Simulation summary

Formula, Symmetry, System, Functional, Remark, Result
tetragonal NaSb2NbO6, #99, -, PBE, -, E_f -1.66 eV/atom
rhombohedral ZnSnO3, #161, "under uniaxial strain of +1.5% in the [0001] direction, other dimensions fixed", PET-OMAD-S (machine-learned potential), -, E_strain 1.876 meV per atom; σ_uniaxial (tensile > 0) 3.514 GPa
tetragonal Ba2TiTaO6, #123, -1% biaxial strain parallel to (001), PBE, -, lattice parameter a 4.038 Å; lattice parameter c 8.240 Å; density ρ 7.407 g/cm³; average nearest-neighbour interatomic distance 2.178 Å; minimum first-shell coordination distance d_min of Ta 2.019 Å; longest center-to-vertex distance in the Ta coordination polyhedron 2.027 Å
rhombohedral ScAlO3, #155, -, AM05, doubtful: it includes the strain energy of another functional's geometry, E_f -3.36 eV/atom